clean silicon (111)-2×2 with adatoms, band of the rock of GeH3 bonded to Si (mixed with the motion of the slab's own bonds; 4 modes per cell) at the reacting site after the step Ge2H6(g) → GeH3* + GeH3* (at an adatom and the nearest rest atom (bare Si and bare Si)), 1.5 nm² supercell by r2SCAN+rVV10 (remark: the product may have lower forms) → harmonic wavenumber of the band's lowest mode 446 cm-1, harmonic wavenumber of the band's highest mode 474 cm-1
rutile TiO2 supercell (16 formula units) with 2 In and 1 W substituting for Ti atoms, lowest-energy configuration found, relaxed to zero stress, space group P1, parent rutile axes with a ≤ b by PBEsol (remark: not checked against measurements; the rutile cell can't hold a distortion that may lower it; the cell is polar, so this may be a frozen ferroelectric's response; undoped rutile TiO2 comes out much too soft; includes local shifts around the defects) → ionic polarization from formal charges 10.1 μC/cm²
free-standing (-111) slab of monoclinic (P21/c) HfO2 with 6 cation layers, bare, doped with 2 N for O and 1 O vacancy per 44 Å² cell, dopants in the second cation layer by r2SCAN on r2SCAN+rVV10 geometries (remark: the same calculation in r2SCAN+rVV10 missed its lab check; includes a move of the O vacancy to the surface) → segregation energy from the film's middle (negative if favorable) -0.427 eV per N
O dangling bond (backed by one Si) with added CH3 near the interface of SiO2 on Si0.75Ge0.25(001) strained to Si, 5.4 Å into the a-SiO2 from interface 1 by HSE06 (remark: one site in one model) → net spin moment (charge state 0) 0.00 μB
A-type La2O3, (Al_La + Al_La) complex, charge +1, spin 1/2, about C1 symmetry, nucleus: Al with 4 O at 1.77 to 1.85 Å and 1 Al at 2.65 Å, part of the defect, 3.35 Å from the atom with the most spin by HSE06 (remark: the isotropic part lacks core polarization) → isotropic ²⁷Al hyperfine coupling a -1.76 MHz, axial ²⁷Al hyperfine coupling b (A∥ = a + 2b) 0.49 MHz
an extra Rh atom in amorphous CaMgSi2O6, charge +1, mean over cells by r2SCAN+rVV10 on r2SCAN geometries (remark: not checked against measurements; a learned potential made the glass; a lower path may be missing) → barrier to migrate 10 Å from its lowest site 2.03 eV
clean AlN(10-10), reaction GaCl3(g) → GaCl2* + Cl* (dissociative adsorption; GaCl2 goes to the N atom and Cl to the Al atom) at two top atoms that face each other across a trough (bare Al and bare N), 1.23 nm² cell by r2SCAN+rVV10 (remark: not checked against measurements; other bonds change too) → reaction energy (from the separated reactants to the product) -3.78 eV
reaction Ru(tmm)(CO)3* + O* → Ru(tmm)(CO)2* + CO2* on Ru(10-15) precovered with 8.9 O per nm², 1.69 nm² cell, tmm: trimethylenemethane by RPBE//rev-vdW-DF2 (remark: the layer rearranges into a higher form than its reference, and a lower one may exist; an adsorbed state may be short-lived; the layer rearranges into a lower form than its reference; the layer has a lower arrangement that the search missed; the barrier may be far too high, as the path may not begin at the reactant's lowest pose; the search may have missed a lower arrangement of the layer; the barrier may be too low, as DFT didn't follow the whole path; DFT didn't follow the whole path) → activation barrier from the separately adsorbed reactants 1.76 eV